DFT (PBEsol) predicts that a sheet of Pt4S5Te2Se (on the lattice of Sn4S5Te2Se) has a calculated band gap of 0.93 eV. DFT-LDA predicts that CuAlTe2 (space group I-42d) has a calculated band gap of 1.23 eV. Experimentally, it has a band gap of 2.06 eV (approximate).